Simulation summary

formula & space group & case & theory & remark & result \\
\hline
InSn3Te4 & P4/mmm & - & r2SCAN+rVV10 & - & ħω_p,a 2.85 eV; intraband plasma frequency for b-axis polarisation 2.85 eV; ωp (E ∥ c) 1.93 eV; maximum plasma frequency over all directions 2.85 eV \\
orthorhombic Mg₂ZnS₃ (magnesium zinc sulfide) & Cmc2₁ & - & HSE06 hybrid DFT & - & theoretical minimum direct band gap 4.25 eV \\
Ba4In2Te2Se5 & Imm2 & - & r2SCAN meta-GGA & - & formation energy -1.65 eV/atom \\
filled skutterudite LaFe₄As₁₂ & - & wavelength: 5000, thickness: 10 & r2SCAN meta-GGA & - & b* component in CIE L*a*b* color space -4; C* (CIE L*C*h) 4; total solar absorptance of a smooth, flat surface 51 %; visible light transmission (VLT) at 10 nm film thickness 16 %; photon-energy span of the hyperbolic band 0.00 eV; absolute reflectance anisotropy between polarizations at 5000 nm 0 points \\
Ca2Zr7O16 & R-3 & - & HSE06 hybrid DFT & - & phonon thermal conductivity along a at 300 K from the BTE with HSE06 force constants 4.68 W m⁻¹ K⁻¹; κL along b at 300 K (BTE, HSE06) 4.68 W m⁻¹ K⁻¹; κL along c at 300 K (HSE06, phonon BTE) 4.49 W m⁻¹ K⁻¹; thermal-conductivity-weighted median phonon mean free path at 300 K from HSE06 BTE calculations 30.2 nm; average lattice thermal conductivity without isotope scattering at 300 K from the Boltzmann transport equation using HSE06 4.63 W m⁻¹ K⁻¹; proportion of heat-carrying phonon scattering due to 4-phonon interactions at 300 K (Peierls-Boltzmann equation, HSE06 hybrid functional) 5.5 % \\
orthorhombic InAsSe₃ & Cmc2₁ & - & MPB, on r2SCAN with the gap of HSE06 & the shortest wavelength that was tried & shortest wavelength with anomalous dispersion in a waveguide 1200 nm \\
RaB6 & Pm-3m & - & r2SCAN meta-GGA & - & κL along a at 300 K (BTE, r2SCAN) 46.64 W m⁻¹ K⁻¹; BTE-calculated b-direction phonon thermal conductivity κph at 300 K in r2SCAN 46.64 W m⁻¹ K⁻¹; κph ∥ c (300 K, BTE, r2SCAN) 46.64 W m⁻¹ K⁻¹; MFP below which phonons contribute 50% of κ_lat at 300 K (r²SCAN, BTE) 265.7 nm; directionally averaged lattice thermal conductivity κl at 300 K for a monoisotopic composition (Peierls–Boltzmann equation, r2SCAN) 51.80 W m⁻¹ K⁻¹; four-phonon scattering fraction for heat-carrying modes at 300 K from the Boltzmann transport equation with r2SCAN 4.3 % \\
rhombohedral Ta₃W₅ intermetallic & R3̄m & - & r2SCAN meta-GGA & - & average volume per atom 16.6 Å3/atom \\
triclinic MnVS₃ (manganese vanadium sulfide) & P1̄ & wavelength: 633, thickness: 10 & r2SCAN meta-GGA & - & power reflection coefficient at 633 nm 33 %; negative of the ratio of the real to the imaginary part of the permittivity at 633 nm 0.00; CIELAB L* 64; color coordinate a* 0.00; b* component in CIE L*a*b* color space -2; C* (CIE L*C*h) 2 \\
B20 TcSi & - & - & isotropic Eliashberg theory in r2SCAN & - & superconducting transition temperature from isotropic Eliashberg theory 2.9 K \\
SrYGa3O7 & Cmm2 & - & HSE06 hybrid DFT & - & theoretical minimum direct band gap 5.00 eV \\
orthorhombic HgZn₃Se₄ (mercury zinc selenide) & Pmn2₁ & - & strained cells' stresses (r2SCAN) & - & input longitudinal modulus for the AMSET calculation 93 GPa \\
tetragonal TiMo₇ intermetallic & P4/mmm & - & isotropic Eliashberg theory in r2SCAN & - & superconducting transition temperature from isotropic Eliashberg theory 0.0 K \\
monoclinic molybdenum(IV) telluride & - & (001) surface & r2SCAN+rVV10 & - & surface energy per unit area 0.18 J/m² \\
hexagonal Zr₄AlN₂ (zirconium aluminum nitride) & P6₃/mmc & - & r2SCAN meta-GGA & - & crystal density 6.07 g/cm3; decomposition energy (negative if stable) 80 meV atom⁻¹; atomisation energy per atom 6.39 eV/atom; DOS(EF) 0.57 per eV per atom \\
orthorhombic LaSb₃O₉ & Cmcm & - & the Bethe-Salpeter equation for an X-ray absorption spectrum (on r2SCAN's bands) & at one of O's 4 sites & σ_abs at the first O K-edge XAS peak (BSE) 1.47 Mb \\